Computed values

HSE06, on the structure from r2SCAN+rVV10 run on Bi2O7Ti2 (P41212) finished: electronic permittivity in HSE06 = 6.06
HSE06, on the structure from r2SCAN+rVV10 run on AsSbSe3 (P3m1) finished: electronic permittivity in HSE06 = 21.01
HSE06, on the structure from r2SCANh run on T2-Al2C2Mg finished: electronic permittivity in HSE06 = 7.11
HSE06, on the structure from r2SCAN+rVV10 run on I3Tl (P-3c1) finished: electronic permittivity in HSE06 = 6.75